LaB6 (lanthanum hexaboride) (Pm-3m, no. 221), r2SCAN-relaxed structure
functional: HSE06 + Boltzmann transport with a constant mean free path
remark: the same calculation in r2SCAN missed its lab check
nH(295 K) from the magnitude of the mean Hall coefficient: 1.44 ×10²² cm⁻³
295 K Hall mobility per nm of MFP: 2.85 cm²/(V s)

isolated system of one neutral rhenium atom and one neutral gold atom, lowest electronic state found, head-on collision, vs. center-of-mass energy
functional: scalar-relativistic LDA
remark: not checked against measurements
r_min at 1000 eV: 0.776 Å
r_min at 3000 eV: 0.587 Å

amorphous In-Ga-Zn oxide (In:Ga:Zn = 1:3:6), Zn atom (bonded to 4 O; 3.79 Å from the defect) at an O vacancy holding one H (charge +1; as H on metal; the missing O was bonded to 1 In, 2 Ga and 1 Zn; nearest metals Ga at 1.8 Å, Zn at 1.9 Å, In at 2.6 Å, Ga at 2.9 Å and Ga at 3.3 Å)
functional: r2SCAN
remark: such values missed their lab check; a learned potential made the glass; includes a lasting rearrangement of the glass
⁶⁷Zn quadrupole coupling C_Q (eQV_zz/h): 19.3 MHz
electric-field-gradient (EFG) asymmetry η: 0.32

amorphous Si3N4 with 4.3 NH2 and 4.3 NH per nm², reaction NH2* + MeSH → SMe* + NH3 (MeSH = methanethiol), 1.16 nm² cell
functional: rev-vdW-DF2//r²SCAN+rVV10
remark: not checked against measurements; its edge-sharing tetrahedra may be unusually reactive; one patch of a glass that a learned potential made; the slab has a lower form
reaction energy before product desorption, relative to the separated reactants: -0.62 eV
E(separated products) − E(separated reactants): -0.09 eV
reaction energy for desorption of the gaseous product: 0.53 eV

gaseous CoCl2(AsH3)⁺, quintet, cation of: (arsine)dichlorocobalt
functional: ωB97M-V//ωB97X-D3(BJ)
remark: the triplet is spin-contaminated, so the true gap may differ much; a ground state's spin is unsure
ΔE_elec(triplet − quintet): -0.03 eV

a free-standing (100) film of 8 cation layers cut from tetragonal (P42/nmc) Hf0.5Zr0.5O2, indexed on a 3.6 × 3.6 × 5.2 Å cell, Hf and Zr in alternate planes, with 4 H2O taken up on each face per 37 Å² cell
functional: one-shot HSE06 on r²SCAN+rVV10 orbitals and geometries
remark: not checked against measurements; some molecules are loosely bound and turn easily; sensitive to the arrangement of H; the k-mesh can miss a band edge
ionisation energy (mean of both faces): 8.08 eV
electron affinity averaged over both surfaces: 1.96 eV
calculated bandgap (counting any surface states): 6.12 eV

dissociation step [PbCl(H2O)3]⁺ = [PbCl(OH)(H2O)2] + H⁺ (aqueous)
functional: ωB97M-V/C-PCM//B3LYP-D4 with no outer waters and a literature proton hydration energy
remark: the same calculation in ωB97M-V/SMD missed its lab check
−log Ka at 25 °C: 3.1

Ru(acac)(CO) adsorbed on Ru/Si-terminated CsCl-type RuSi(110), acac: acetylacetonate
functional: optB88-vdW//rev-vdW-DF2
remark: the same calculation in rev-vdW-DF2 missed its lab check
formation energy ΔEf with respect to solid ruthenium and gaseous CH4, H2O and H2: 5.84 eV

atomic H on CO-precovered Ru(0001) (7.5 CO/nm²), 1.59 nm² surface supercell
functional: rev-vdW-DF2
Bader charge on the adsorbate (net): -0.24 e
change in surface work function after adsorption: -0.01 eV
upper end of the adsorbate's harmonic vibrational spectrum: 1178 cm^-1

a free-standing (101) film of 6 cation layers cut from tetragonal (P42/nmc) HfO2, indexed on a 3.6 × 3.6 × 5.2 Å cell, with 2 H2O taken up on each face per 45 Å² cell
functional: r²SCAN+rVV10
remark: the same calculation in HSE06 missed its lab check; sensitive to the arrangement of H; the k-mesh can miss a band edge
ionization energy (IE) from the bulk VBM to the higher of the two faces' vacuum levels: 7.51 eV
bulk-referenced ionization potential on the side with the lower vacuum level: 7.43 eV

TaC (tantalum monocarbide) (Fm-3m, no. 225), Ru_{i} migration
functional: optB86b-vdW on r²SCAN geometries
remark: not checked against measurements
activation energy for migration in three dimensions: 1.11 eV
highest saddle-point energy along the Ru diffusion path relative to bulk Ru: 10.05 eV

amorphous multicomponent oxide with In, Ga and Zn cations in a mole ratio of 1:1:2, Zn atom (with a share of the trapped electrons; neighbours O at 1.95, 2.05 and 2.16 Å; nearest metal Ga at 2.39 Å; 3.61 Å from the defect) at an O vacancy holding one H (charge -1; as H on metal; the missing O was bonded to 1 Ga and 2 Zn; nearest metals Zn at 1.6 Å, Zn at 1.9 Å, Ga at 2.0 Å, Zn at 2.9 Å and Ga at 3.3 Å)
functional: r²SCAN ΔSCF
remark: not checked against measurements; a learned potential made the glass; it may ionize in a larger cell; metals trap two of the electrons, and in HSE06 such forms are almost never as stable as charge +1; without the cell's charged background, about 0.2 eV higher per unit of positive charge
Zn 2p chemical shift in binding energy, referenced to the average of all Zn sites in the defect-free film: -0.04 eV

amorphous multicomponent oxide with In, Ga and Zn cations in a mole ratio of 3:1:2, In atom (bonded to 6 O; 3.27 Å from the defect) at interstitial H (charge -1; as H on metal; nearest metals Zn at 1.7 Å, In at 1.9 Å, Ga at 2.4 Å, Zn at 3.2 Å and In at 3.3 Å)
functional: r2SCAN
remark: such values missed their lab check, which had only other elements; a learned potential made the glass; usually not the lowest form at this charge
C_Q (e²qQ/h) of ¹¹⁵In: -286 MHz
electric-field-gradient (EFG) asymmetry η: 0.18

As in place of one Al atom 2.1 Å below the Al/Ni-terminated NiAl(110) surface
functional: rev-vdW-DF2
remark: this method missed its lab check on pure metals
substitutional incorporation energy (As source: gaseous AsH3 minus 3/2 H2, Al sink: crystalline Al): 0.61 eV
impurity segregation energy, E(this site) − E(same site type 4.2 Å deep): -0.27 eV

RuAl (Pm-3m), randomly placed Ru atoms on Al sites, 11.8 per 100 lattice sites, or 24% of the Al sites, atoms at rest, averaged over directions
functional: PBEsol + Kubo-Greenwood
remark: not checked against measurements; run without spin, though such a defect may be magnetic
electrical resistivity in the T → 0 limit: 129 uOhm cm
residual electrical resistivity normalized by defect concentration: 11 μΩ cm per % of sites

a-InGaO (In:Ga = 3:1), O atom (bonded to 2 In and 1 Ga; to 3 In and 1 Ga without the defect; 2.82 Å from the defect) at an O vacancy (charge +2; the missing O was bonded to 2 In and 2 Ga; nearest metals In at 2.2 Å, Ga at 2.4 Å, In at 2.5 Å, Ga at 2.6 Å and Ga at 3.4 Å)
functional: LAK on r²SCAN geometries
remark: such values missed their lab check; a learned potential made the glass; includes a lasting rearrangement of the glass
¹⁷O C_Q: -4.84 MHz

Cu3Au-type Ir3Ti, r2SCAN-relaxed structure
functional: HSE06
ρ₀ × λ, isotropic constant electron mean free path: 9.44 ×10⁻¹⁶ Ω m²

the product complex of the gas-phase ligand exchange Ti(N(CH3)2)4 + AlCl3 → Ti(N(CH3)2)3Cl + Al(N(CH3)2)Cl2, singlet
functional: ωB97X-D3(BJ)
d(Ti–N) for the bond broken by the reaction: 2.38 Å
Ti-N Mayer bond order (bond broken by the reaction): 0.32
d(Al–Cl) for the bond broken by the reaction: 3.93 Å
Al-Cl Mayer bond order (bond broken by the reaction): 0.00
d(Ti–Cl) for the bond formed by the reaction: 2.27 Å
Mayer bond index of the Ti-Cl bond that the reaction creates: 1.13

Sr2LiGe3 (Fddd, no. 70), r2SCAN-relaxed structure, a < b < c
functional: r²SCAN+SOC
remark: its Fermi surface is small, so slight doping could change this greatly
average carrier speed at the Fermi level: 2.22 ×10⁵ m/s

NiSi (nickel monosilicide) (Pnma, no. 62), Cl bound to the Si vacancy, nearest neighbors of Cl: 6 Ni
functional: r2SCAN
remark: not checked against measurements; the small cell strains the interstitial, raising its energy
binding energy Eb between the vacancy and the Cl interstitial (zero-point vibrations omitted, positive if binding is favourable): 3.93 eV
vacancy trapping energy of interstitial chlorine with zero-point correction (positive when trapping is favorable): 3.92 eV

P on the Ru site at the coincidence interface between RuAl(110) and Ti-terminated TiN(111), one solute atom per 1.64 nm², with TiN strained 1.7% and -1.2% to fit a 13:21 surface-cell match at 11.3° rotation
functional: r2SCAN
remark: not checked against measurements; an idealized interface, with no sites tried inside the TiN; a lower, rearranged form isn't counted
lowest segregation energy, referenced to a substitutional site in bulk RuAl (negative values favour segregation): -0.74 eV

a-InGaO (In:Ga = 1:2), In atom (neighbours O at 2.10, 2.14, 2.15 and 2.29 Å; H at 1.85 Å; nearest metal Ga at 3.08 Å; 1.85 Å from the defect) at an O vacancy holding one H (charge +1; as H on metal; the missing O was bonded to 2 In and 2 Ga; nearest metals Ga at 1.8 Å, Ga at 2.2 Å, In at 2.3 Å, In at 2.7 Å and Ga at 3.5 Å)
functional: HSE06 ΔSCF on r²SCAN geometries
remark: not checked against measurements; a learned potential made the glass; includes a lasting rearrangement of the glass; without the cell's charged background, about 0.2 eV higher per unit of positive charge
In 3d chemical shift in binding energy, referenced to the average of all In sites in the defect-free film: 0.18 eV

TMGa on the bare AlN(10-10) surface, adsorbed as the whole molecule, 1.08 per square nanometre
functional: r²SCAN+rVV10
remark: partly dissociated, with a bond stretched by over 18%; at best metastable, as a reacted form is lower in r2SCAN+rVV10
Bader charge on the adsorbate (net, positive for electron loss): -0.21 e
E_vac(after adsorption) − E_vac(before adsorption): -0.04 eV

OH-terminated amorphous TiO2 (4.1 OH nm⁻²), reaction O-[C3H9Si]* + HfCl4 → O-HfCl3* + [C3H9Si]Cl at a full inhibitor layer of (dimethylamino)trimethylsilane (bound by SiMe3(NMe2) + H* → SiC3H9* + C2H7N; 3.4 per nm²), less one molecule per cell,, 1.46 nm² surface unit cell
functional: ωB97M-V//r²SCAN+rVV10
remark: not checked against measurements; one patch of a glass that a learned potential made
apparent activation energy relative to the separated reactants: -0.13 eV
reaction barrier from the adsorbed state: 1.84 eV
reaction energy before product desorption, relative to the separated reactants: -0.99 eV
E(separated products) − E(separated reactants): 0.16 eV